Calculated properties

monoclinic GeO₂(001) (C2/m), 10.6 Å thick layer by SOGGA (remark: doubtful: it includes the strain energy of another functional's geometry) -> surface energy per unit area 0.63 J/m2
tetragonal Sr₅O₄(100) (I4/m), 8.2 Å thick layer by r2SCAN+D3(BJ)-ATM -> surface energy per unit area 0.75 J/m2
orthorhombic La₂Ni₂Zn(100) (Immm), 8.6 Å thick layer by DFT-PBEsol -> surface energy per unit area 1.16 J/m2
orthorhombic YSO(110) (Cmce), 10.2 Å thick layer by SCAN+rVV10 (remark: doubtful: it includes the strain energy of another functional's geometry) -> surface energy per unit area 1.35 J/m2
monoclinic Zr₂S₃(010) (C2/m), 16.1 Å thick layer by DFT-PBEsol -> surface energy per unit area 0.78 J/m2
rhombohedral AcCuF₆(112̄0) (R3̄m), 3.6 Å thick layer by DFT-r2SCAN -> surface energy per unit area 0.51 J/m2
tetragonal LuFe₄Ge₂(100) (P4₂/mnm), 7.0 Å thick layer by DFT-HSE06 (remark: doubtful: it includes the strain energy of another functional's geometry) -> surface energy per unit area 1.78 J/m2
tetragonal CoSn₄(100) (P4/nbm), 9.3 Å thick layer by DFT-HSE06 (remark: doubtful: it includes the strain energy of another functional's geometry) -> surface energy per unit area 0.90 J/m2
triclinic Ni₂Cu₁₃(001) (P1̄), 13.9 Å thick layer by MEAM (force field) -> surface energy per unit area 1.64 J/m2
hexagonal Zr₄C₂SbS(112̄0) (P6̄m2), 5.1 Å thick layer by r2SCAN+SOC (remark: doubtful: it includes the strain energy of another functional's geometry) -> surface energy per unit area 1.98 J/m2
orthorhombic EuI₂(001) (Pbca), 8.1 Å thick layer by PET-OMat-S+D3(BJ) (machine-learned potential) -> surface energy per unit area 0.41 J/m2
tetragonal YTi₂Co₂(100) (I4/mmm), 8.2 Å thick layer by DFT-r2SCAN -> surface energy per unit area 1.94 J/m2
tetragonal TiW₄(110) (I4/m), 10.0 Å thick layer by DFT (LDA) (remark: doubtful: it includes the strain energy of another functional's geometry) -> surface energy per unit area 4.34 J/m2
YScN2 (I41/amd), (110) surface, 9.9 Å film by DFT-PBEsol -> surface energy per unit area 2.27 J/m2
tetragonal Mg₃HfPd₄(110) (P4/mmm), 11.5 Å thick layer by MS-PBEl (remark: doubtful: it includes the strain energy of another functional's geometry) -> surface energy per unit area 1.26 J/m2
orthorhombic CdHg₂SeTe₂(100) (Cmc2₁), 20.2 Å thick layer by DFT-PBEsol -> surface energy per unit area 0.16 J/m2
hexagonal CsLuTe₂(112̄0) (P6₃/mmc), 4.4 Å thick layer by DFT-HSE06 -> surface energy per unit area 0.23 J/m2
full-Heusler HfNi₂Sn(110) (Fm3̄m), 11.0 Å thick layer by DFT-PBEsol -> surface energy per unit area 1.72 J/m2
tetragonal RhCo₄(101) (I4/mmm), 10.1 Å thick layer by DFT-PBEsol -> surface energy per unit area 2.74 J/m2
monoclinic SrScCuTe₃(010) (P2₁/m), 8.4 Å thick layer by DFT-HSE06 -> surface energy per unit area 0.49 J/m2
tetragonal Ca₃Zn₂Ga(110) (P4/mmm), 10.2 Å thick layer by DFT-r2SCAN -> surface energy per unit area 0.71 J/m2
monoclinic NbVO₅(010) (P2₁/m), 5.5 Å thick layer by N12 (remark: doubtful: it includes the strain energy of another functional's geometry) -> surface energy per unit area 0.42 J/m2
Y5CuGa4 (P4/mmm), (101) surface, 3.4 Å film by r2SCAN+SOC (remark: doubtful: it includes the strain energy of another functional's geometry) -> surface energy per unit area 1.34 J/m2
trigonal RbKAg₂Te₂(112̄0) (P3̄m1), 9.5 Å thick layer by DFT-r2SCAN -> surface energy per unit area 0.35 J/m2